Calculated properties

| crystal | space group | system | functional | substitution energy [eV] |
|---|---|---|---|---|
| NiSi | Pmmn | Au substituting for Si, 1 in 16 | HSE | 1.40 |